Simulation summary

formula; symmetry; functional; result
GdVOSe2; C2/m, #12; r2SCAN; "d_NN(V–O) 2.00 angstrom; d_NN(Gd–O) 2.30 angstrom; d_NN(V–Se) 2.54 angstrom"
In3Ga4Sn4; Amm2, #38; r2SCAN; "shortest Ga–Ga bond length 2.72 angstrom; d_NN(Ga–Sn) 2.90 angstrom; d_NN(In–Ga) 3.03 angstrom"
Y5P4S; I4/m, #87; r2SCAN; "d_NN(Y–P) 2.80 angstrom; d_NN(Y–S) 2.82 angstrom"
Cs4I2O9; P6_3/mmc, #194; r2SCAN; "d_NN(I–O) 1.81 angstrom; d_NN(Cs–O) 2.87 angstrom"